Calculated properties

an O vacancy in amorphous InGaZnO4 (cooled at 270 K/ps)
functional: r2SCAN
remark: a learned potential made the glass; probably too shallow; leaves out levels buried in the valence band; some of its traps are shallow in r2SCAN, and may ionise in a larger cell
site-to-site spread (SD) of the occupied defect Kohn-Sham eigenvalue, charge state 0: 0.32 eV

antiparallel SnSe$_{2}$ bilayer at the midpoint of the sliding path from AbC AcB to AbC BaC, stacking written from the bottom layer up, anion sites capitalized
functional: HSE06-D3(BJ) on r2SCAN+rVV10 geometries
remark: not checked against measurements; sensitive to the layer spacing, which this method didn't relax
relative energy ΔE (reference: AbC AcB stacking): 31.41 meV per unit cell

cubic diamond (C), (N$_{\mathrm{C}}$–H$_{\mathrm{i}}$) defect complex, charge +1, spin 1/2, about C3v symmetry, nucleus: C with 4 C at 1.51 to 1.55 Å, 4.3 Å from the atom with the most spin, mean of 3 alike
functional: HSE06
carbon-13 contact hyperfine coupling: 5.29 MHz
anisotropic ¹³C HFC A$_{aniso}$ (A∥ = A$_{iso}$ + 2A_aniso): 0.84 MHz
net spin within the atom's Voronoi cell: 0.005 electrons
s-projected spin magnetization within the atom's PAW sphere: 0.001 electrons
p-projected spin magnetization within the atom's PAW sphere: 0.002 electrons

Ti-substituted Pca2₁ ZrO$_{2}$, 18.8% of cation sites, at zero stress, one Zr$_{26}$Ti$_{6}$O$_{64}$ SQS realization, spatially uniform switching, roles of polar and spacer layers exchanged
functional: r2SCAN+rVV10
remark: this method missed its lab check; another path to the same state is lower; real films switch at far lower fields
ideal coercive field from the steepest point of the switching energy profile, forward: 7.8 MV/cm
intrinsic switching field from the maximum slope of the energy path, backward: 11.1 MV/cm